Within r²SCAN+rVV10, the (21-1) surface of RbNaPbO3 (P21/m) is found to have a VBM depth below vacuum of 4.6 eV.
Within r²SCAN, Ru2Ra2O7 (No. 166) is found to have a heat of formation of -1.6 eV/atom.